First-principles data

RPBE ΔSCF on r2SCAN+rVV10 geometries run on bare Cu(111) surface, surface Cu atom (bonded to 9 Cu, and to Cl and Mo of the adsorbate; 0.2 Å above the adsorbate-free surface's top heavy atom; one of 2 alike) beside the adsorbed product of the step MoCl4* → MoCl3* + Cl* (earlier: MoCl5 dissociates at its bond to Cl), θ = 1.14 nm⁻² (remark: its lab check passed, but had no case like this; the product may have lower forms) finished: binding energy of the Cu 2p3/2 photoemission line (zero at the Fermi level, calibrated using one measured line) = 932.57 eV, Cu 2p3/2 chemical shift referenced to the substrate's own Cu 2p3/2 line = -0.24 eV
optB86b-vdW on r2SCAN geometries run on Mo3Si (Pm-3n, No. 223), potassium substitutional on silicon (remark: not checked against measurements) finished: dissolution energy of K with elemental bulk K and Si as reference states = 8.48 eV
HSE run on sapphire (Al2O3), defect pair of a calcium substitutional on aluminum and a missing oxygen atom, charge-state-specific ground-state geometry (remark: the supercell may bias an open shell's anisotropy; not checked against measurements) finished: CTL (0/-1) referenced to the valence band edge, cell volume changed hydrostatically by -1.5% = 4.968 eV, CTL (0/-1) referenced to the valence band edge, cell volume changed hydrostatically by +1.5% = 4.931 eV, (0/-1) charge transition level above the VBM at -2% biaxial strain in the (001) plane = 4.954 eV, (0/-1) charge transition level above the VBM at +2% biaxial strain in the (001) plane = 4.752 eV, defect level E(0/-1) − Ev in the most stable orientation, uniaxially stressed along [100] to -1% strain = 4.969 eV, defect level E(0/-1) − Ev in the most stable orientation, uniaxially stressed along [100] to +1% strain = 4.930 eV
HISS run on hexagonal La2O3 (P-3m1, No. 164), copper substitutional on lanthanum, overall spin moment 0 μB when the defect charge is 0, 1 μB when it is -1 (remark: it has rearranged away from the named sites; the host also self-traps holes; such values missed their lab check) finished: vertical PL energy, valence band hole captured by the defect at q = -1 = 0.43 eV, vertical photoionisation energy for hole release from charge state 0 = 3.21 eV
DD-r2SCAN run on diamond cubic Si (Fd-3m), Bi on Si's site next to interstitial Si, in its lowest form at each charge finished: lowest principal value of the defect elastic dipole, q = -1, Fermi energy at the valence-band maximum (expansion positive) = 6.7 eV, middle of the three eigenvalues of the elastic dipole P, charge state q = -1, Fermi level pinned at the VBM, P > 0 for expansion = 7.2 eV, largest principal value of the elastic dipole tensor in charge state -1 with the Fermi level at the VBM (positive for lattice expansion) = 32.5 eV
PBEsol on rescaled r2SCAN geometries run on Cu2Al3 (P-3m1, No. 164), freestanding [2-1-10]-oriented nanowire, 0.74 nm in diameter,, 12 atoms/cell, cell formula Al7Cu5, 300 K, I ∥ wire axis (remark: not checked against measurements; partly reconstructed from the ideal cut) finished: ballistic conductance for a Fermi level shift of -0.2 eV = 4.10 G₀, ballistic conductance for a Fermi level shift of -0.1 eV = 4.08 G₀, ballistic conductance for a Fermi level shift of +0.1 eV = 5.93 G₀, ballistic conductance for a Fermi level shift of +0.2 eV = 5.58 G₀
rev-vdW-DF2 run on solid FeMn2(CO)14, molecular crystal, space group C2/m, 2 formula units per primitive cell (remark: this method missed its lab check on differences between like compounds) finished: change in zero-point vibrational energy (ZPVE) upon sublimation = -3.8 kJ mol⁻¹
transition-state theory with Eckart tunneling on ωB97M-V//ωB97X-D3(BJ) run on gas-phase oxidative addition Ru(cod)(CO)2 + H2O → RuH(cod)(OH)(CO)2, cod: 1,5-cyclooctadiene (remark: this method missed its lab check on rates; may be far slower at low pressure) finished: log10 of the per-collision reaction probability at 100 °C in the high-pressure limit = -14.8, log10 of the per-collision reaction probability at 200 °C in the high-pressure limit = -12.8, log10 of the per-collision reaction probability at 300 °C in the high-pressure limit = -11.5, log10 of the per-collision reaction probability at 400 °C in the high-pressure limit = -10.5
GGA-PBEsol run on Ge(100)-(2×1), with one SH and one H on each dimer, and every SH on the same side of the row, band of the Ge-S stretch of S bonded to Ge and Hf (mixed with the Hf-S stretch of S bonded to Ge and Hf; one mode per cell) at the reacting site after the step S-H* + Hf(NMe2)4 → S-Hf(NMe2)3* + HNMe2, 1.3 nm² cell (remark: not checked against measurements; the product may have lower forms) finished: per-cell infrared absorption intensity for light polarized normal to the surface = 36 km/mol
r²SCAN run on amorphous In-Ga-Zn oxide (In:Ga:Zn = 1:2:1), Ga atom (neighbours O at 1.90, 1.92, 2.06 and 2.12 Å; H at 1.60 Å; nearest metal Zn at 2.86 Å; 1.6 Å from the defect) at interstitial H (charge -1; as H on metal; nearest metals Ga at 1.6 Å, In at 2.1 Å, Zn at 2.9 Å, Zn at 3.4 Å and Zn at 3.4 Å) (remark: such values missed their lab check; a learned potential made the glass; usually not the lowest form at this charge; includes a lasting rearrangement of the glass) finished: ⁷¹Ga quadrupole coupling C_Q (eQV_zz/h) = 22.0 MHz, electric field gradient asymmetry parameter = 0.82
harmonic transition-state theory on r2SCAN+rVV10//rev-vdW-DF2 run on reaction Mo(CH2CHCH2)Cp(CO)2* + O* → Mo(CH2CCH2)Cp(CO)2* + OH* on Mo(321) (remark: the same calculation in rev-vdW-DF2 missed its lab check on barriers; an adsorbate's ring lies on the surface, and has nearly left its metal; the barrier may be far too high, as the path may not begin at the reactant's lowest pose; only an estimate, as no saddle converged) finished: log10 of the forward rate constant in site⁻¹ s⁻¹ at 200 °C and unit coverages = -5.9, log10 of the forward rate constant in site⁻¹ s⁻¹ at 300 °C and unit coverages = -2.4, log10 of the forward rate constant in site⁻¹ s⁻¹ at 400 °C and unit coverages = 0.1
PBEsol ΔSCF on r2SCAN+rVV10 geometries run on a-HfO2 with OH coverage of 6.7 nm⁻², F atom (bonded to Si, and to Hf of the surface) of intact adsorbed SiMe3F, θ = 0.84 nm⁻² (remark: not checked against measurements; one small patch, and a learned potential made the glass) finished: core-level F 1s binding-energy shift (relative to F bonded to Si in gaseous SiMe3F) = -0.40 eV
LC-ωPBE-D3(BJ)/SMD//B3LYP-D4 run on the aqueous cleavage of the Si-N bond of Si(NH2)2-NH in the ring Si(NH2)2NH(SiH2NH)3 (a cluster model of silicon nitride) by H3PO4, 3 further explicit waters, etchant at 1 mol/L, associative path (remark: this method missed its lab check) finished: Gibbs free energy of the product complex relative to the separated reactants at 25 °C = -99.2 kJ mol⁻¹
DD-r2SCAN run on rutile TiO2, osmium substitutional on titanium, overall spin moment 0 μB when the defect charge is +4, 1 μB when it is +3 (remark: an unsure charge correction; depends on the cell's size; such values missed their lab check) finished: vertical emission energy for radiative electron capture at charge state +4 = 1.93 eV
r2SCAN+rVV10 run on initially bare Nb(110), after adsorbing 1.1 Br per nm², 0.92 nm² cell finished: initial-state mean Bader charge of the surface niobium atoms that go on to bond 1 added Br = -0.10 e, mean net atomic charge (Bader) after modification, surface Nb with 1 added Br neighbours = 0.08 e, mean interatomic distance, prior to modification, along the Nb–Nb back bonds that stay intact, for surface Nb binding 1 added Br = 2.827 Å, avg. Nb-Nb back bond length, modified surface, intact bonds, surface Nb with 1 added Br = 2.853 Å
r2SCAN+rVV10 run on a-SiO2 (normal density, bond-switching model), reaction Si-O + HCl → Si-Cl + H-O of one molecule with one Si-O bond, reactant state with the molecule at the site, one scissile bond of 1.62 Å picked for a low-energy TS, attacked Si centre bearing 4 O, departing O bearing 2 Si at 122° to the scissile bond (remark: the glass is a bond-switching model) finished: net Bader charge of the silicon atom under attack = 3.26 e, net atomic charge of the leaving O from Bader analysis = -1.61 e, AIM charge on the chlorine atom from the reactant molecule = -0.37 e, transferred-H Bader charge = 0.38 e